According to r²SCAN+rVV10, wurtzite AlN with Er on 50% of the cation sites (stress-free, one quasi-random Al24Er24N48 cell, single domain) (remark: this method missed its lab check) has a 33 component of the piezoelectric strain tensor d of 34.2 pm/V, a 31 component of the piezoelectric strain tensor d of -13.9 pm/V, a 15 component of the piezoelectric strain tensor d of -3.0 pm/V and a d33,f (clamped film, along c) of 15.07 pm/V.